DFT results

## Br₆CsNaPb₂ (space group R3), neutral Pb monovacancy (V_Pb) (site 2 of 2), 40-atom cell, from the pure elements
MACE-MPA-0 (machine-learned potential) results
formation energy: 3.06 eV

## PdSc₆Si₂ (space group P31m), neutral Si monovacancy (V_Si), 27-atom cell, from the pure elements
DFT-HSE06 results
remark: doubtful: it includes the strain energy of another functional's geometry
formation energy: 2.38 eV

## Ca4Au6In2AlGa7 (space group I-42m)
DFT-PBEsol results
cell volume per atom: 20.4 Å³ per atom

## GaAl5N5As (space group Cm)
DFT-PBEsol results
cell volume per atom: 12.2 Å³ per atom

## MgNiSi (space group P4/nmm), Cu substitutional on Ni (Cu_Ni), 1 in 8
DFT-HSE06 results
substitution energy: 0.83 eV

## Ca₄InZn₃(100) (space group I4/mmm), 7.8 Å film
DFT (LDA) results
work function φ: 2.58 eV

## Al₂MgPt₅(100) (space group I4/mmm), 4.0 Å film
DFT-r2SCAN results
D(E) averaged from about 0.2 eV below to about 0.2 eV above EF: 0.406 states/eV per atom

## La₂MgO₆Pt (space group P2₁/c)
DFT-HSE06 results
calculated direct band gap: 3.969 eV

## V2CoNiSi2 (space group P-4m2)
DFT-PBEsol results
lattice parameter a: 3.808 angstrom
lattice constant c: 5.388 angstrom

## CaPdO3 (space group P6322), neutral Ca interstitial, 30-atom cell
DFT (LDA) results
M_tot per cell: 1.996 μB
largest local spin magnetic moment μ_spin: 0.337 μB

## GaGeMn (space group P4/nmm), Cr substitutional on Mn (Cr_Mn), 1 in 8
PET-OMat-S (machine-learned potential) results
substitution energy: 0.25 eV

## scheelite-type BiF₄Li(101), 9.6 Å film
DFT-r2SCAN results
E_surf: 0.59 J m⁻²

## HfInZr₆ (space group P6̄m2), neutral Ne at an interstitial site (Neᵢ), 24-atom cell, from the pure elements
DFT-HSE06 results
remark: doubtful: it includes the strain energy of another functional's geometry
formation energy: 4.54 eV

## Au₂Pd₂V(110) (space group I4/mmm), 7.8 Å film
r²SCAN+SOC results
E_surf: 1.57 J m⁻²

## GeW₃ (space group Pm3̄n)
DFT-HSE06 results
D(E) averaged from about 0.4 eV below to about 0.4 eV above EF: 0.375 states/eV per atom

## Au₃Sb₂Sn₂ (space group C2/m), Ag substitutional on Au (Ag_Au) (7-fold site), 1 in 12
DFT-HSE06 results
substitution energy: 0.45 eV

## MgZn2Se2Te (space group Imm2), (100) surface, 8.3 Å film
DFT-HSE06 results
⟨dNN⟩: 2.475 angstrom
distance between the top and bottom atomic planes of the slab: 7.052 angstrom
smallest interatomic separation: 2.402 angstrom

## GeLi₂S₄Zn (space group Fmm2)
BLYP+D3 results
remark: doubtful: the result may have an error that comes from the set-up or the analysis
CBM effective mass: 0.33 mₑ

## La2Rh3ZnSi4 (space group P-4m2), Au substituting for Rh (5-fold site), 1 in 12
DFT-PBEsol results
substitution energy: 0.57 eV

## CaNi₂O₈P₂ (space group R3̄), Sr substitutional on Ca (Sr_Ca), 1 in 4
r²SCAN+rVV10 results
substitution energy: -0.67 eV

## CoNiRu(100) (space group C2/m), 15.7 Å film
DFT-r2SCAN results
⟨dNN⟩: 2.476 angstrom
distance between the top and bottom atomic planes of the slab: 13.80 angstrom
smallest interatomic separation: 2.430 angstrom

## Bi₂La₂PSc₂(100) (space group I4/mmm), 9.7 Å film
DFT-HSE06 results
remark: doubtful: it includes the strain energy of another functional's geometry
E_surf: 0.78 J m⁻²

## Ag₂FePd₉ (space group P4/mmm), neutral Pd-on-Ag antisite (Pd_Ag), 24-atom cell, from the pure elements
DFT-PBEsol results
formation energy: -0.07 eV

## Cu2ZnAsS4 (space group I-42m), Te substituting for S, 1 in 16
r²SCAN+SOC results
D(E) averaged from about 0.4 eV below to about 0.4 eV above EF: 0.361 states/eV per atom

## GaIn₂N₈Sc₅ (space group Cm), neutral In-on-Sc antisite (In_Sc) (site 3 of 5), 32-atom cell
DFT-r2SCAN results
calculated widest DOS gap near the Fermi level EF: 1.884 eV
calculated E_gap (HOMO-LUMO): 1.884 eV

## AlCoNb (space group Amm2), neutral Co-on-Nb antisite (Co_Nb) (next to 5 Al, 7 Co and 4 Nb), 36-atom cell
DFT-r2SCAN results
remark: doubtful
average outward relaxation of the first-neighbor shell around the defect: -0.030 angstrom
maximum host-atom displacement: 0.158 angstrom

## AsFe₂NSr (space group Cmcm)
DFT-HSE06 results
D(E) averaged from about 0.4 eV below to about 0.4 eV above EF: 0.447 states/eV per atom

## In₃SbTe₂(101̄0) (space group P3̄m1), 14.9 Å film
DFT-PBEsol results
calculated band-gap energy: 0.00 eV

## NaCd2InS4 (space group I-42m), (100) surface, 9.0 Å film
PET-OMAD-S (machine-learned potential) results
E_surf: 0.56 J m⁻²

## BCoNSc(100) (space group P4/nmm), 8.2 Å film
DFT-r2SCAN results
D(E) averaged from about 0.2 eV below to about 0.2 eV above EF: 0.353 states/eV per atom

## Al₈As₃P₂Sb₃ (space group Cm), neutral As monovacancy (V_As) (site 2 of 3), 32-atom cell
DFT-PBEsol results
remark: doubtful
M_tot per cell: 0.110 μB
largest local spin magnetic moment μ_spin: 0.021 μB

## SrNiCuSi (space group R3m), (11-20) surface, 4.0 Å film
DFT-HSE06 results
remark: doubtful: it includes the strain energy of another functional's geometry
E_surf: 1.11 J m⁻²